Within HSE06+SOC, AlGaSb (Al fraction 0.5625)/InPSb (Sb fraction 0.5), pseudomorphic on InP0.5Sb0.5(001) is found to have a theoretical E_g(first layer) of 1.16 eV.

AlGaN (Al fraction 0.1875)/In0.3125Al0.4375Ga0.25N, pseudomorphic on Mg0.25Zn0.75O(0001) was studied in HSE06+SOC, where its theoretical E_g(first layer) equals 3.33 eV.

Within HSE06+SOC, Al0.625Ga0.375N/In0.1875Ga0.8125N on GaN(0001) is found to have a theoretical E_g(first layer) of 4.31 eV.